DFT results

DFT-r2SCAN run on InAl3As4 (P-43m), Zr on In's site, an ordered alloy finished: Bader charge of the Zr atom in charge state +1 = 1.81 e